Relaxed structures from a DFT study of the aqueous cleavage of the Si-O bond of Si(OH)3-OC2H5 (a cluster model of deposited SiO2) by HF with H3O⁺; 3 further explicit waters, its parts already together

They can include metastable forms and fragments. Learned potentials proposed many of the starting structures.

The reactants' complex (2 C, 1 F, 18 H, 8 O and 1 Si atoms, charge +1, singlet), relaxed in B3LYP-D4 in a continuum of water:
30
pbc="F F F"
C -0.663 2.554 -1.57
C -1.603 2.165 -0.445
O -1.288 0.853 0.094
Si -1.672 -0.592 -0.597
O -1.609 -1.598 0.705
O -0.669 -1.039 -1.787
O -3.131 -0.554 -1.321
F 1.921 -1.312 -1.254
O 2.232 -2.674 0.636
O 0.824 0.982 1.638
O 0.589 -1.51 2.364
O 2.662 1.003 -0.095
H -0.897 3.579 -1.901
H -0.771 1.882 -2.435
H 0.384 2.529 -1.233
H -2.651 2.16 -0.779
H -1.518 2.859 0.402
H -1.803 -2.538 0.558
H 0.297 -1.137 -1.604
H -3.918 -0.335 -0.8
H 2.446 0.206 -0.634
H 2.067 -1.995 -0.358
H 1.94 -3.585 0.466
H 1.639 -2.311 1.358
H -0.02 0.987 1.08
H 0.839 0.058 2.051
H -0.287 -1.627 1.924
H 0.488 -1.796 3.286
H 2.56 1.759 -0.694
H 1.609 1.025 0.947

The products' complex (2 C, 1 F, 18 H, 8 O and 1 Si atoms, charge +1, singlet), relaxed in B3LYP-D4 in a continuum of water:
30
pbc="F F F"
C 1.197 -3.36 -0.121
C 1.866 -2.022 -0.369
O 0.929 -0.926 -0.295
Si 0.297 2.519 -1.035
O 1.609 1.69 -0.562
O -0.831 2.608 0.142
O -0.393 2.002 -2.406
F 0.83 3.998 -1.363
O -0.568 -0.464 1.715
O 0.112 1.907 2.621
O -2.523 0.376 0.255
O -1.175 -0.572 -1.979
H 1.945 -4.166 -0.18
H 0.42 -3.559 -0.877
H 0.732 -3.392 0.877
H 2.349 -1.993 -1.359
H 2.631 -1.809 0.391
H 1.493 0.713 -0.437
H -0.518 2.489 1.072
H -0.726 1.068 -2.407
H 1.058 2.074 2.766
H -1.426 -0.211 1.222
H 0.1 -0.705 0.965
H -1.866 -0.419 -1.296
H -0.247 0.395 2.14
H -0.333 2.194 3.435
H -3.444 0.431 0.554
H -2.193 1.299 0.17
H 0.239 -0.995 -1.002
H -1.562 -1.169 -2.637

An intermediate (2 C, 1 F, 18 H, 8 O and 1 Si atoms, charge +1, singlet), relaxed in B3LYP-D4 in a continuum of water:
30
pbc="F F F"
C 1.808 -1.741 -0.02
C 0.305 -1.913 -0.056
O -0.346 -0.62 -0.212
Si -2.081 -0.208 0.418
O -1.483 -0.551 1.937
O -2.648 -1.42 -0.557
O -1.744 1.312 -0.213
F -3.611 0.245 0.975
O 0.77 0.886 2.631
O 0.511 2.409 0.594
O 0.323 0.313 -2.581
O 2.174 1.885 -1.264
H 2.283 -2.727 0.097
H 2.18 -1.291 -0.953
H 2.114 -1.105 0.825
H -0.015 -2.555 -0.89
H -0.078 -2.335 0.88
H -2.139 -0.508 2.649
H -3.607 -1.551 -0.519
H -2.483 1.938 -0.174
H 1.629 1.293 -1.835
H 0.009 0.28 2.46
H -0.134 -0.245 -1.12
H 1.56 0.324 2.593
H 1.226 2.203 -0.124
H -0.366 2.057 0.236
H -0.356 0.841 -3.033
H 0.576 -0.381 -3.212
H 2.915 1.338 -0.959
H 0.707 1.829 1.426

An intermediate (2 C, 1 F, 18 H, 8 O and 1 Si atoms, charge +1, singlet), relaxed in B3LYP-D4 in a continuum of water:
30
pbc="F F F"
C 2.367 -2.763 1.628
C 1.128 -1.953 1.961
O 0.676 -1.18 0.835
Si 1.326 0.234 0.251
O 2.618 0.198 -0.787
O 0.213 -0.073 -1.25
O 0.4 1.632 0.415
F 2.259 0.59 1.609
O -2.182 1.368 0.351
O -2.979 2.057 -2.043
O -2.074 -1.151 0.668
O -0.354 1.777 -2.929
H 3.22 -2.11 1.387
H 2.649 -3.386 2.493
H 2.182 -3.428 0.77
H 0.291 -2.618 2.224
H 1.31 -1.287 2.817
H 3.476 0.336 -0.358
H 0.387 -0.888 -1.747
H 0.68 2.213 1.139
H 0.143 2.598 -2.782
H -2.534 1.613 -0.567
H -2.249 0.34 0.478
H -1.183 1.561 0.359
H -3.589 1.436 -2.476
H -3.425 2.92 -2.074
H -1.09 -1.253 0.729
H -2.421 -1.454 1.522
H 0.045 0.68 -1.925
H -1.287 1.989 -2.696

An intermediate (2 C, 1 F, 18 H, 8 O and 1 Si atoms, charge +1, singlet), relaxed in B3LYP-D4 in a continuum of water:
30
pbc="F F F"
C -1.819 -1.749 -2.156
C -0.799 -0.683 -1.825
O -0.529 -0.665 -0.388
Si 1.117 -0.971 0.407
O 1.282 -2.252 -0.615
O 0.304 -1.059 1.85
O 1.571 0.601 -0.13
F 2.639 -1.155 1.098
O -1.753 0.378 3.086
O -2.144 1.108 0.556
O -0.018 2.489 -0.499
O 3.877 1.588 0.309
H -2.025 -1.731 -3.238
H -1.446 -2.749 -1.89
H -2.765 -1.567 -1.623
H 0.158 -0.858 -2.328
H -1.154 0.323 -2.088
H 2.138 -2.703 -0.567
H 0.884 -1.216 2.612
H 2.507 0.983 0.075
H 0.891 1.387 -0.335
H -2.409 -0.224 3.469
H -1.191 -0.031 0.056
H -1.051 -0.204 2.718
H -3.053 1.057 0.223
H -2.179 0.937 1.536
H -0.169 2.678 -1.439
H -0.882 2.164 -0.15
H 4.107 1.606 1.252
H 3.911 2.517 0.024
